DFT results

monoclinic Y₂Cr₂S₅ (P2₁/m) was studied in r2SCAN+rVV10, where its net magnetic moment equals 0.00 μB/atom.